First-principles data

single Na atom on suspended h-BN monolayer with a tetravacancy centred on one N whose 6 edge atoms are each terminated by one H | HSE06+rVV10 on r²SCAN+rVV10 geometries (remark: the same calculation in r2SCAN+rVV10 missed its lab check) | E_sheet + E_free atom − E_sheet+atom at the most stable site: 0.18 eV | saddle-point energy for permeation relative to the free atom: 1.16 eV | most favorable site energy, adatom on the perfect sheet as reference: -0.04 eV | energy at the through-sheet saddle point with respect to an adatom on the defect-free sheet: 1.30 eV
Cu (copper) [Fm-3m, no. 225], B_i-O_i defect pair, supercell with 108 lattice sites | RPBE on rescaled r²SCAN geometries (remark: not checked against measurements; the lone B has another site of nearly the same energy) | E_b of the most stable configuration found (E_b > 0 for attraction): 0.410 eV
Co on pristine free-standing 1L h-BN (single atom) | r²SCAN+rVV10 (remark: this method missed its lab check) | E_sheet + E_free atom − E_sheet+atom at the most stable site: 0.76 eV | saddle-point energy for permeation relative to the free atom: 4.73 eV | energy change on moving one Co atom from the bulk to its most stable site: 4.14 eV | E_f of the penetration transition state (μ_Co = bulk Co): 9.63 eV
single sodium adatom on suspended monolayer HfSe2 (1T polytype) without defects | rev-vdW-DF2 on r²SCAN+rVV10 geometries (remark: the same calculation in r2SCAN+rVV10 missed its lab check) | E_sheet + E_free atom − E_sheet+atom at the most stable site: 2.11 eV
one Au atom on free-standing monolayer 1H-MoSe2 with a vacancy of one Mo and three of its Se neighbours (cut from the upper face) | HSE06+rVV10 on r²SCAN+rVV10 geometries (remark: the same calculation in r2SCAN+rVV10 missed its lab check) | E_sheet + E_free atom − E_sheet+atom at the most stable site: 3.62 eV | saddle-point energy for permeation relative to the free atom: -3.15 eV | most favorable site energy, adatom on the perfect sheet as reference: -2.74 eV | energy at the through-sheet saddle point with respect to an adatom on the defect-free sheet: -2.27 eV
one Ni adatom on free-standing monolayer 1H-MoS2 with a 21.8° pentagon/heptagon tilt grain boundary (Mo-Mo bonded) | r²SCAN+rVV10 (remark: this method missed its lab check) | E_sheet + E_free atom − E_sheet+atom at the most stable site: 4.79 eV | saddle-point energy for permeation relative to the free atom: -3.82 eV | energy change on moving one Ni atom from the bulk to its most stable site: 0.05 eV | E_f of the penetration transition state (μ_Ni = bulk Ni): 1.03 eV | most favorable site energy, adatom on the perfect sheet as reference: -1.52 eV | energy at the through-sheet saddle point with respect to an adatom on the defect-free sheet: -0.55 eV
one Cd atom on free-standing monolayer 1H-MoSe2 with one Mo vacancy | HSE06+rVV10 on r²SCAN+rVV10 geometries (remark: the same calculation in r2SCAN+rVV10 missed its lab check) | E_sheet + E_free atom − E_sheet+atom at the most stable site: 2.89 eV | most favorable site energy, adatom on the perfect sheet as reference: -2.62 eV
one Hf atom on free-standing graphene with a single C vacancy | rev-vdW-DF2 on r²SCAN+rVV10 geometries (remark: the same calculation in r2SCAN+rVV10 missed its lab check) | E_sheet + E_free atom − E_sheet+atom at the most stable site: 8.74 eV | saddle-point energy for permeation relative to the free atom: -3.59 eV | most favorable site energy, adatom on the perfect sheet as reference: -7.12 eV | energy at the through-sheet saddle point with respect to an adatom on the defect-free sheet: -1.98 eV
Mo (molybdenum) [Im-3m, no. 229], pair of substitutional aluminum (replacing molybdenum) and interstitial carbon atoms, cell with 108 lattice sites, defect–defect distance 3.53 Å, 2 bridging host atoms, C 6-fold coordinated to Mo | PBEsol on rescaled r²SCAN geometries (remark: not checked against measurements; the interaction reaches far, so further shells and periodic images may matter) | E_b (positive if bound): 0.150 eV
Al (aluminum) [Fm-3m, no. 225], O_i–O_i defect pair, separated by 2.68 Å, 1 host atom adjacent to both, 4 Al around each O, 108-site supercell | PBEsol on rescaled r²SCAN geometries (remark: not checked against measurements; takes r2SCAN's k-mesh correction, which is too large for this functional) | E_b (positive if bound): 0.282 eV
one Ca atom on free-standing pristine graphene | RPBE on r²SCAN+rVV10 geometries (remark: the same calculation in r2SCAN+rVV10 missed its lab check; may not be converged) | E_sheet + E_free atom − E_sheet+atom at the most stable site: 0.36 eV | saddle-point energy for permeation relative to the free atom: 10.03 eV
one Ga atom on substrate-free monolayer 1H-WS2 with a W-centred vacancy complex that includes all six S neighbours, three from each face | HSE06+rVV10 on r²SCAN+rVV10 geometries (remark: the same calculation in r2SCAN+rVV10 missed its lab check; the empty opening is metastable) | E_sheet + E_free atom − E_sheet+atom at the most stable site: 6.66 eV | most favorable site energy, adatom on the perfect sheet as reference: -5.66 eV
single Y adatom on free-standing monolayer h-BN with a six-atom ring vacancy | RPBE on r²SCAN+rVV10 geometries (remark: the same calculation in r2SCAN+rVV10 missed its lab check) | E_sheet + E_free atom − E_sheet+atom at the most stable site: 7.62 eV | most favorable site energy, adatom on the perfect sheet as reference: -7.67 eV
Cr adatom on free-standing single-layer 1H-MoS2 containing three empty S columns about one ring | r²SCAN+rVV10 (remark: this method missed its lab check) | E_sheet + E_free atom − E_sheet+atom at the most stable site: 3.37 eV | saddle-point energy for permeation relative to the free atom: -1.97 eV | energy change on moving one Cr atom from the bulk to its most stable site: 0.38 eV | E_f of the penetration transition state (μ_Cr = bulk Cr): 1.78 eV | most favorable site energy, adatom on the perfect sheet as reference: -2.00 eV | energy at the through-sheet saddle point with respect to an adatom on the defect-free sheet: -0.60 eV
single calcium adatom on suspended monolayer PtSe2 (1T polytype) without defects | HSE06+rVV10 on r²SCAN+rVV10 geometries (remark: the same calculation in r2SCAN+rVV10 missed its lab check) | E_sheet + E_free atom − E_sheet+atom at the most stable site: 2.69 eV
Ir (iridium) [Fm-3m, no. 225], C_i–C_i defect pair, 108-site supercell, C–C distance 2.85 Å, 2 shared host neighbors, each C coordinated by 6 Ir | PBEsol on rescaled r²SCAN geometries (remark: not checked against measurements) | E_b (positive if bound): -0.210 eV
one Pd atom on free-standing pristine monolayer 1T-HfSe2 | RPBE on r²SCAN+rVV10 geometries (remark: the same calculation in r2SCAN+rVV10 missed its lab check) | E_sheet + E_free atom − E_sheet+atom at the most stable site: 2.47 eV
single Ga adatom on free-standing monolayer h-BN with a six-atom ring vacancy | r²SCAN+rVV10 (remark: this method missed its lab check) | E_sheet + E_free atom − E_sheet+atom at the most stable site: 4.54 eV | energy change on moving one Ga atom from the bulk to its most stable site: -1.51 eV | most favorable site energy, adatom on the perfect sheet as reference: -4.22 eV
one Ag atom on suspended graphene with a C mono-vacancy under 2% tensile biaxial strain | RPBE on r²SCAN+rVV10 geometries (remark: the same calculation in r2SCAN+rVV10 missed its lab check) | E_sheet + E_free atom − E_sheet+atom at the most stable site: 1.55 eV | saddle-point energy for permeation relative to the free atom: 1.07 eV | most favorable site energy, adatom on the perfect sheet as reference: -1.81 eV | energy at the through-sheet saddle point with respect to an adatom on the defect-free sheet: 0.82 eV
one Ir atom on free-standing single-layer h-BN with one missing B atom, under 6% biaxial tensile strain | r²SCAN+rVV10 (remark: this method missed its lab check) | E_sheet + E_free atom − E_sheet+atom at the most stable site: 9.49 eV | saddle-point energy for permeation relative to the free atom: -8.71 eV | energy change on moving one Ir atom from the bulk to its most stable site: -1.90 eV | E_f of the penetration transition state (μ_Ir = bulk Ir): -1.13 eV | most favorable site energy, adatom on the perfect sheet as reference: -7.97 eV | energy at the through-sheet saddle point with respect to an adatom on the defect-free sheet: -7.20 eV
one V atom on free-standing monolayer 1H-MoS2 with two neighbouring empty S columns | HSE06+rVV10 on r²SCAN+rVV10 geometries (remark: the same calculation in r2SCAN+rVV10 missed its lab check) | E_sheet + E_free atom − E_sheet+atom at the most stable site: 4.23 eV | saddle-point energy for permeation relative to the free atom: -2.89 eV | most favorable site energy, adatom on the perfect sheet as reference: -2.22 eV | energy at the through-sheet saddle point with respect to an adatom on the defect-free sheet: -0.88 eV
one Ni atom on free-standing pristine monolayer 1H-MoSe2 | rev-vdW-DF2 on r²SCAN+rVV10 geometries (remark: the same calculation in r2SCAN+rVV10 missed its lab check) | E_sheet + E_free atom − E_sheet+atom at the most stable site: 3.01 eV | saddle-point energy for permeation relative to the free atom: -1.57 eV
single V atom on free-standing monolayer 1H-WS2 with a single W vacancy | RPBE on r²SCAN+rVV10 geometries (remark: the same calculation in r2SCAN+rVV10 missed its lab check) | E_sheet + E_free atom − E_sheet+atom at the most stable site: 11.13 eV | saddle-point energy for permeation relative to the free atom: -5.09 eV | most favorable site energy, adatom on the perfect sheet as reference: -9.58 eV | energy at the through-sheet saddle point with respect to an adatom on the defect-free sheet: -3.55 eV
Ru adatom on suspended single-layer 1H-MoS2 with a single Re_Mo substitution | HSE06+rVV10 on r²SCAN+rVV10 geometries (remark: the same calculation in r2SCAN+rVV10 missed its lab check) | E_sheet + E_free atom − E_sheet+atom at the most stable site: 3.06 eV | saddle-point energy for permeation relative to the free atom: -0.37 eV | most favorable site energy, adatom on the perfect sheet as reference: -0.57 eV | energy at the through-sheet saddle point with respect to an adatom on the defect-free sheet: 2.12 eV
1T-PtS2 monolayer, free-standing, with one top-side S point vacancy and one Na atom | rev-vdW-DF2 on r²SCAN+rVV10 geometries (remark: the same calculation in r2SCAN+rVV10 missed its lab check) | E_sheet + E_free atom − E_sheet+atom at the most stable site: 2.32 eV | saddle-point energy for permeation relative to the free atom: 0.91 eV | most favorable site energy, adatom on the perfect sheet as reference: -0.63 eV | energy at the through-sheet saddle point with respect to an adatom on the defect-free sheet: 2.59 eV
single Pt atom on free-standing monolayer 1H-TaS2 with one S of the top layer substituted by O | rev-vdW-DF2 (remark: the same calculation in r2SCAN+rVV10 missed its lab check) | E_sheet + E_free atom − E_sheet+atom at the most stable site: 4.63 eV | saddle-point energy for permeation relative to the free atom: -2.13 eV | energy change on moving one Pt atom from the bulk to its most stable site: 1.28 eV | E_f of the penetration transition state (μ_Pt = bulk Pt): 3.77 eV | most favorable site energy, adatom on the perfect sheet as reference: -0.59 eV | energy at the through-sheet saddle point with respect to an adatom on the defect-free sheet: 1.91 eV
single K atom on free-standing ML 1H-MoS2 with a pair of nearest-neighbour vacant S columns | r²SCAN+rVV10 (remark: this method missed its lab check) | E_sheet + E_free atom − E_sheet+atom at the most stable site: 3.28 eV | saddle-point energy for permeation relative to the free atom: 1.87 eV | energy change on moving one K atom from the bulk to its most stable site: -2.36 eV | E_f of the penetration transition state (μ_K = bulk K): 2.79 eV | most favorable site energy, adatom on the perfect sheet as reference: -1.34 eV | energy at the through-sheet saddle point with respect to an adatom on the defect-free sheet: 3.81 eV
one Zn atom on unsupported monolayer h-BN with a di-vacancy defect | r²SCAN+rVV10 (remark: this method missed its lab check) | E_sheet + E_free atom − E_sheet+atom at the most stable site: 5.67 eV | energy change on moving one Zn atom from the bulk to its most stable site: -3.98 eV | most favorable site energy, adatom on the perfect sheet as reference: -5.53 eV
one Mo atom on suspended graphene with a C mono-vacancy under 4% tensile biaxial strain | r²SCAN+rVV10 (remark: this method missed its lab check) | E_sheet + E_free atom − E_sheet+atom at the most stable site: 7.88 eV | saddle-point energy for permeation relative to the free atom: -5.24 eV | energy change on moving one Mo atom from the bulk to its most stable site: -1.89 eV | E_f of the penetration transition state (μ_Mo = bulk Mo): 0.75 eV | most favorable site energy, adatom on the perfect sheet as reference: -7.41 eV | energy at the through-sheet saddle point with respect to an adatom on the defect-free sheet: -4.78 eV
single Na atom on freestanding pristine monolayer 1H-MoSe2 | rev-vdW-DF2 on r²SCAN+rVV10 geometries (remark: the same calculation in r2SCAN+rVV10 missed its lab check) | E_sheet + E_free atom − E_sheet+atom at the most stable site: 0.87 eV | saddle-point energy for permeation relative to the free atom: 4.76 eV
one Au atom on free-standing single-layer h-BN with one missing B atom, under 2% biaxial tensile strain | r²SCAN+rVV10 (remark: this method missed its lab check) | E_sheet + E_free atom − E_sheet+atom at the most stable site: 3.99 eV | saddle-point energy for permeation relative to the free atom: -3.22 eV | energy change on moving one Au atom from the bulk to its most stable site: -0.17 eV | E_f of the penetration transition state (μ_Au = bulk Au): 0.59 eV | most favorable site energy, adatom on the perfect sheet as reference: -3.41 eV | energy at the through-sheet saddle point with respect to an adatom on the defect-free sheet: -2.64 eV
one V atom on free-standing graphene with a divacancy whose 4 rim atoms are replaced by N and O in turn | rev-vdW-DF2 on r²SCAN+rVV10 geometries (remark: the same calculation in r2SCAN+rVV10 missed its lab check) | E_sheet + E_free atom − E_sheet+atom at the most stable site: 4.77 eV | saddle-point energy for permeation relative to the free atom: -4.65 eV | most favorable site energy, adatom on the perfect sheet as reference: -3.50 eV | energy at the through-sheet saddle point with respect to an adatom on the defect-free sheet: -3.39 eV